DFT results

gas-phase dissociative electron attachment e⁻ + Mo(NtBu)2(NMe2)2 → Mo(NtBu)2(NMe2)⁻ + NMe2 | ωB97M-V//ωB97X-D3(BJ) (remark: not checked against measurements) | E$_{th}$ (thermochemical, 0 K) 1.86 eV
gas-phase ion-pair formation e⁻ + BCl3(PMe3) → BCl3⁻ + PMe3⁺ + e⁻ | B2GP-PLYP-D3(BJ)//ωB97X-D3(BJ) (remark: not checked against measurements) | E$_{th}$ (thermochemical, 0 K) 8.55 eV
e + WCl$_5$ → Cl + WCl$_4$+ + 2e (dissociative ionization, gas phase) | ωB97M-V//ωB97X-D3(BJ) (remark: not checked against measurements) | E$_{th}$ (thermochemical, 0 K) 10.90 eV
reaction BH$_2$(CF$_3$)(g) + e⁻ → BH$_2$⁺(g) + CF$_3$(g) + 2e⁻ | PBE0-D3(BJ)//ωB97X-D3(BJ) (remark: not checked against measurements) | E$_{th}$ (thermochemical, 0 K) 12.65 eV
gas-phase dissociative ionization e⁻ + ZnEt2(PMe3) → ZnEt(PMe3)⁺ + C2H5 + 2 e⁻ | PBE0-D3(BJ)//ωB97X-D3(BJ) (remark: not checked against measurements) | E$_{th}$ (thermochemical, 0 K) 7.08 eV
the gas-phase dissociative electron attachment e⁻ + Hf(NH2) → Hf + NH2⁻ | r2SCAN-D4//ωB97X-D3(BJ) (remark: not checked against measurements; an atom's spin-orbit lowering may be too small) | E$_{th}$ (thermochemical, 0 K) 3.82 eV
dissociative electron attachment to gas-phase Ge(OAc)$_2$ forming OAc⁻ and Ge(OAc) | ωB97M-V//ωB97X-D3(BJ) (remark: not checked against measurements) | E$_{th}$ (thermochemical, 0 K) 1.02 eV
the gas-phase dissociative electron attachment e⁻ + SnH2Br → SnH2⁻ + Br | B2GP-PLYP-D3(BJ)//ωB97X-D3(BJ) (remark: not checked against measurements) | E$_{th}$ (thermochemical, 0 K) 1.19 eV
gas-phase ion-pair formation e⁻ + Zn(nPr) → Zn⁺ + nPr⁻ + e⁻ | B2GP-PLYP-D3(BJ)//ωB97X-D3(BJ) (remark: not checked against measurements) | E$_{th}$ (thermochemical, 0 K) 9.89 eV
gas-phase dissociative ionization e⁻ + ZnMe2(NMe3) → ZnMe2⁺ + NMe3 + 2 e⁻ | B2GP-PLYP-D3(BJ)//ωB97X-D3(BJ) (remark: not checked against measurements) | E$_{th}$ (thermochemical, 0 K) 9.33 eV
the gas-phase dissociative electron attachment e⁻ + CuBr2 → CuBr + Br⁻ | CCSD(T)//ωB97X-D3(BJ) (remark: not checked against measurements) | E$_{th}$ (thermochemical, 0 K) -1.28 eV
electron-impact dissociative attachment of SiOFBr gas forming SiOF and Br⁻ | B2GP-PLYP-D3(BJ)//ωB97X-D3(BJ) (remark: not checked against measurements) | E$_{th}$ (thermochemical, 0 K) 0.39 eV